Computed values

formula  symmetry  system  method  remark  C<sub>Q</sub>(⁶³Cu) [MHz]
α-quartz SiO<sub>2</sub>  P3<sub>2</sub>21  carbon on the oxygen site paired with copper at an interstitial site (C<sub>O</sub>–Cu<sub>i</sub>), charge +2, spin 1/2, about C1 symmetry, nucleus: Cu with 2 O at 1.86 to 1.89 Å and 1 C at 2.11 Å, part of the defect, 2.11 Å from the atom with the most spin  r2SCAN on HSE06 geometries  not checked against measurements; may be spin-contaminated  66.1
B4 ZnO  -  copper on the zinc site paired with sulfur on the oxygen site (CuZn–SO), charge +2, spin 1/2, about C1 symmetry, nucleus: Cu with 2 O at 1.82 Å, 1 S at 2.18 Å and 2 Zn at 2.59 to 2.72 Å, part of the defect and with the most spin  PBEsol on HSE06 geometries  not checked against measurements  -30.1